| Crystal | Space group | System | Method | Remark | Result |
|---|---|---|---|---|---|
| TiVO3 | R-3 | temperature: 300 | HSE06 hybrid DFT | without scattering by spins | lattice thermal conductivity (LTC) along the highest-LTC direction, HSE06-BTE, 300 K 14.93 W m⁻¹ K⁻¹; average isotopically pure lattice thermal conductivity at 300 K (BTE, HSE06) 14.13 W m⁻¹ K⁻¹; lattice contribution to the a-axis thermal conductivity at 300 K (HSE06 + BTE) 13.65 W m⁻¹ K⁻¹; lattice thermal conductivity along the b axis at 300 K from the Boltzmann transport equation with HSE06 13.65 W m⁻¹ K⁻¹; HSE06 lattice thermal conductivity κ_lat in the c direction at 300 K from the phonon Boltzmann equation 14.93 W m⁻¹ K⁻¹ |
| Ca2Sn3O8 | C2/m | - | HSE06 hybrid DFT | - | calculated direct band gap 4.65 eV; calculated band gap in the presence of spin-orbit coupling 4.37 eV; ρ 5.21 g/cm3; energy relative to competing phases -3 meV/atom |